Within DFT (PBE), B2 HfCo [Pm-3m] is found to have a spin moment per Hf atom of 0.00 μ_B and a spin moment per Co atom of 0.76 μ_B.
C15 Co2Hf [Fd-3m] was studied in r2SCAN+D3, where its spin moment per Hf atom equals 0.27 μ_B and its spin moment per Co atom equals 1.32 μ_B.
cubic Laves phase Zn2Hf was studied in rVV10, where its spin moment per Hf atom equals 0.32 μ_B.
Within PBE0, C14 Laves phase Mn2Hf is found to have a spin moment per Hf atom of 0.48 μ_B and a spin moment per Mn atom of 4.12 μ_B.